DFT results

Compound & Space group & lab value & Theory & Remark & Result \\
\hline
TiZrHf & No. 187 & - & DFT (r2SCAN) & - & absorption cross section per particle volume (C$_{abs}$/V) for a small sphere immersed in water, 400 to 700 nm 12 μm²/μm³; absorption cross section per particle volume (C$_{abs}$/V) for a small sphere immersed in water, 700 to 1350 nm 4.3 μm²/μm³ \\
Al$_3$GaRu$_4$ & No. 47 & - & DFT (r2SCAN) & - & average Bader volume of Ru 20.2 Å3; average Bader volume of Ga 10.9 Å3; average Bader volume of Al 5.0 Å3 \\
AgPO$_2$F$_2$ & No. 15 & - & DFT (r2SCAN) & - & number of electrons in occupied 4d states per Ag atom 9.9; DOS-weighted average of E − E$_{VBM}$ over occupied Ag 4d states -1.56 eV; number of electrons in occupied 3p states per P atom 1.0; DOS-weighted average of E − E$_{VBM}$ over occupied P 3p states -6.99 eV; number of electrons in occupied 2p states per O atom 5.0; DOS-weighted average of E − E$_{VBM}$ over occupied O 2p states -4.27 eV \\
LaYAuSi3 & Fmmm & - & DFT (r2SCAN) & - & shear modulus G 64.5 GPa; modulus of elasticity 160 GPa; Poisson's ratio ν 0.24; crystal density 6.65 g/cm3; bulk modulus B 99.6 GPa; universal elastic anisotropy (A$_U$) 0.20 \\
UBi$_2$Rb$_3$Se$_6$ & No. 12 & - & hybrid DFT (HSE06) & - & calculated min. direct gap 1.17 eV \\
AlInP$_2$Se$_8$ & No. 16 & - & r2SCAN+rVV10 & - & mean atomic volume 29.9 Å³ per atom \\
GaCuKF$_6$ & No. 14 & - & DFT (r2SCAN) & - & net spin moment 0.00 μB per atom \\
pyrargyrite silver thioantimonite & No. 161 & refractive index 3.1 (pyrargyrite, at 589 nm), size of the birefringence 0.203 (pyrargyrite, at 589 nm) & r2SCAN+rVV10 shifted to the HSE06 gap & - & zero-frequency electronic refractive index 2.87; clamped-ion dielectric permittivity ε(∞) 8.22; n(589 nm) 3.27; birefringence in the long-wavelength limit 0.116; optical anisotropy Δn (589 nm) 0.213; direct optical absorption onset E$_{onset}$ at 1 μm⁻¹ 2.40 eV \\
PaY$_2$K$_3$S$_6$ & No. 12 & - & r2SCAN+rVV10 & - & DOS at the Fermi level (SOC included) 0.52 per eV per atom \\
Ta$_3$SBr$_4$Cl$_3$ & No. 156 & - & r2SCAN+rVV10 & - & mean atomic volume 23.8 Å³ per atom \\
ZrMg$_6$Sc$_2$ & No. 191 & - & DFT (r2SCAN) & - & smallest magnesium–magnesium separation d$_{min}$ 2.90 angstrom; smallest scandium–scandium separation d$_{min}$ 3.14 angstrom; smallest zirconium–zirconium separation d$_{min}$ 3.14 angstrom \\
Nb2Ni2Zn & P4/mbm & - & DFT (r2SCAN) & - & intensity reflection coefficient at 450 nm 60 %; intensity reflection coefficient at 550 nm 57 %; intensity reflection coefficient at 633 nm 58 %; intensity reflection coefficient at 650 nm 57 % \\
C$_{13}$H$_{15}$O$_4$P & No. 4 & - & r2SCAN+rVV10 shifted to the HSE06 gap & - & direct optical absorption onset E$_{onset}$ at 1 μm⁻¹ 3.87 eV; calculated optical absorption onset relative to E$_g$ 0.04 eV; direct optical absorption onset E$_{onset}$ at 10 μm⁻¹ 3.90 eV; optical absorption coefficient for vertical transitions at a wavelength of 589 nm 0.00 per μm; ideal PCE at 0.5 μm absorber thickness (direct transitions only) 0.1 % \\
InLiNa$_2$I$_4$ & No. 63 & - & r2SCAN+rVV10 & - & ΔE$_f$ -1.17 eV/atom \\
BiEr$_2$K$_3$Te$_6$ & No. 12 & - & r2SCAN+rVV10 shifted to the HSE06 gap & - & zero-frequency electronic refractive index 2.70; clamped-ion dielectric permittivity ε(∞) 7.27; n(589 nm) 3.05; birefringence in the long-wavelength limit 0.225; optical anisotropy Δn (589 nm) 0.378; Abbe number (ν$_d$) 5.3 \\
AuPd$_3$Sr$_4$ & No. 25 & - & DFT (r2SCAN) & - & elastic modulus c$_{11}$ 63.0 GPa; elastic modulus c$_{12}$ 34.3 GPa; elastic modulus c$_{13}$ 26.8 GPa; elastic modulus c$_{22}$ 66.5 GPa; elastic modulus c$_{23}$ 36.2 GPa; elastic modulus c$_{33}$ 65.6 GPa \\
C$_{18}$H$_{12}$CuN$_6$S$_4$ & No. 2 & - & r2SCAN+rVV10 & - & shear modulus G 5.4 GPa; modulus of elasticity 14.5 GPa; Poisson's ratio ν 0.34; crystal density 1.66 g/cm3; bulk modulus B 14.5 GPa; universal elastic anisotropy (A$_U$) 3.3 \\
CsCuPuCl6 & C2 & - & r2SCAN+U+rVV10 & - & modulus of the copper nuclear quadrupole coupling e²Qq/h 8.62 MHz; highest Cu NQR frequency 4.44 MHz \\
CsHg & P-1 & - & DFT (r2SCAN) & - & bulk modulus B$_0$ 7 GPa \\
Bi$_2$Rb$_3$SbTe$_6$ & No. 12 & - & r2SCAN+rVV10 & - & energy offset between the first and second valence bands 0.19 eV \\
GaCo & No. 12 & - & DFT (r2SCAN) & - & electronic density of states at the Fermi level N(E$_F$) 0.38 per eV per atom \\
Be$_2$HgBaF$_8$ & No. 12 & - & r2SCAN shifted to the HSE06 gap & - & zero-frequency electronic refractive index 1.48; clamped-ion dielectric permittivity ε(∞) 2.18; n(589 nm) 1.48; birefringence in the long-wavelength limit 0.027; optical anisotropy Δn (589 nm) 0.029; Abbe number (ν$_d$) 75 \\
Ni$_{11}$Sc$_3$Si$_4$ & No. 194 & - & DFT (r2SCAN) & metallic, and in good metals electrons carry most of the heat & Pugh's ratio B/G 2.29; compressional wave velocity 6.48 km/s; transverse speed of sound 3.40 km/s; average speed of sound 3.81 km/s; Debye temperature (Θ$_D$) 490 K; minimum lattice thermal conductivity 1.4 W m-1 K-1 \\
In2USnCl8 & P-1 & - & r2SCAN+rVV10 & - & effective hole mass along a direction 23 degrees from the crystallographic b axis 9.4 m0; effective hole mass along a direction tilted 8° from the c axis 20 m0; hole effective mass m$_h$* at 9° from the (100) normal 37 m0 \\